First-principles data

YAlO3 (Imma), neutral Y vacancy, 40-atom cell by r²SCAN -> net spin magnetization integrated over the cell 3.001 Bohr magnetons, largest on-site spin moment 0.608 Bohr magnetons
NiPt (R-3m), (10-10) surface, 4.6 Å film by LDA -> surface formation energy 2.45 J/m^2